Simulation summary

At the HSE06 level, Mg3PbSe4 [Pmmm] shows a V/N of 23.0 Å³ per atom.